Calculated properties

Stillinger-Weber (force field) run on HgZn4S2Te3 [R3m] finished: softest optical mode frequency at q = 0 (negative if unstable) = 32.56 cm^-1
HSEsol run on orthorhombic V2WCr3 intermetallic [Cmmm, no. 65] finished: density of states N(E) averaged over approximately E_F ± 0.2 eV = 0.472 states/eV per atom
rVV10 run on UPdIn [P31m], neutral U vacancy, 27-atom cell, from the pure elements (remark: doubtful: it includes the strain energy of another functional's geometry) finished: defect formation energy = 1.21 eV
PET-MAD-S 1.6 (machine-learned potential) run on tetragonal Hf2PdCu intermetallic [P4/mmm, no. 123] finished: softest optical mode frequency at q = 0 (negative if unstable) = 72.42 cm^-1
DFT-LDA run on monoclinic Ge6Se7Sn2Te [Cm, no. 8], point defect Al(Ge) (site 1 of 5), 1 in every 12 substituted finished: computed gap between the highest occupied and lowest unoccupied levels = 0.000 eV
MS-B86bl run on GaAl4BP6 [P1], Cd substituting for Al (site 2 of 4), 1 in 8 (remark: doubtful: it includes the strain energy of another functional's geometry) finished: ΔE_sub = 2.17 eV
GGA-PBEsol run on CuPS [Pnma], (010) surface, 7.1 Å film finished: CBM depth below vacuum = 5.20 eV
r²SCAN run on triclinic HfTi2VSi8 (hafnium titanium vanadium silicide) [P1, no. 1], point defect Vac(Ti)^0 (site 2 of 2), 36-atom host supercell finished: average outward displacement of the defect's nearest neighbors = -0.100 Å, largest host-atom relaxation distance = 0.189 Å
HSE run on AsP, point defect Ge(As) in a sheet, 1 in every 24 substituted finished: computed largest energy gap near the Fermi level = 1.581 eV, computed gap between the highest occupied and lowest unoccupied levels = 0.000 eV
GGA-PBEsol run on Ti2Ru3Ir3Al4 [Imm2], neutral Al-on-Ru antisite (site 2 of 3), 24-atom cell finished: density of states N(E) averaged over approximately E_F ± 0.4 eV = 0.207 states/eV per atom
GGA-PBEsol run on L12 Fe3Ni finished: ΔE_f = 0.06 eV atom⁻¹
MACE-MPA-0 (machine-learned potential) run on monoclinic IrAg2Zn5 intermetallic [C2/m, no. 12], point defect V(Ag)^0, 32-atom cell, chemical potentials of the pure elements finished: defect formation energy = 0.47 eV
HSE run on Ca2RhPt3 [R-3m], neutral H interstitial, 24-atom cell, from the pure elements (remark: doubtful: it includes the strain energy of another functional's geometry) finished: defect formation energy = 0.27 eV
r2SCAN-L run on orthorhombic Y3GaO (yttrium gallium oxide) [Cmcm, no. 63], point defect Cd(Ga), 1 in every 6 substituted (remark: doubtful: it includes the strain energy of another functional's geometry) finished: ΔE_sub = 0.90 eV
r2SCAN+SOC run on tetragonal Cl2Cu4La5O4P4 [I4/mmm, no. 139], point defect Cl(Cu)^0, 38-atom cell, chemical potentials of the pure elements (remark: doubtful: it includes the strain energy of another functional's geometry) finished: defect formation energy = 0.68 eV
HISS run on trigonal CsInVCl6 (cesium indium vanadium chloride) [P312, no. 149], (11-20)-oriented surface, 13.0 Å thick layer (remark: not the ground state) finished: maximum spin magnetic moment on a single atom = 2.640 μ_B
TASK run on hexagonal NbS (niobium sulfide) [P-6m2, no. 187], point defect Fe(Nb), 5.56% Fe substitution finished: density of states N(E) averaged over approximately E_F ± 0.4 eV = 0.486 states/eV per atom
GGA-PBEsol run on tetragonal HfO3Sr [I4/mcm, no. 140], point defect W(Hf), 1 in every 6 substituted (remark: doubtful: the moment doesn't fit the electron count, so bands are partly filled on this k-mesh) finished: total spin moment per cell = 1.875 μ_B, maximum spin magnetic moment on a single atom = 0.809 μ_B
r2SCAN+rVV10 run on orthorhombic FeZnSnO4 (iron zinc tin oxide) [Imma, no. 74], point defect Fe(Sn)^0, 28-atom cell, chemical potentials of the pure elements (remark: doubtful: it includes the strain energy of another functional's geometry) finished: defect formation energy = -0.45 eV
r²SCAN run on trigonal Ti7FeIn4N4 (titanium iron indium nitride) [P-3m1, no. 164], intermediate pair finished: density of states N(E) averaged over approximately E_F ± 0.4 eV = 0.527 states/eV per atom, spin polarization around the Fermi energy = -13.28 %, maximum spin magnetic moment on a single atom = 2.827 μ_B
PET-MAD-S 1.6 (machine-learned potential) run on trigonal Fr2ThI6 (francium thorium iodide) [P-3m1, no. 164] finished: G_VRH = 3.49 GPa, Hill Young's modulus E_H = 8.83 GPa, c11 = 12.29 GPa, c12 = 5.02 GPa, c13 = 2.12 GPa, c33 = 12.98 GPa
HSE12s run on tetragonal Nb8Ir intermetallic [I4/mmm, no. 139], (110)-oriented surface, 20.5 Å thick layer finished: electron work function = 4.62 eV
GGA-PBEsol run on monoclinic Pd6Au5Ag intermetallic [P2/m, no. 10] finished: ΔE_f = -0.08 eV atom⁻¹
HSE run on tetragonal BCNi4 [I422, no. 97] finished: density of states N(E) averaged over approximately E_F ± 0.4 eV = 0.329 states/eV per atom